formula  symmetry  functional  N(E) within ~0.2 eV of E_F [states/eV per atom]  avg. Fermi velocity v_F [10⁵ m/s]
Mo2 Ni1 Pt1  Pmmm, no. 47  HSE06 hybrid DFT  0.554  4.866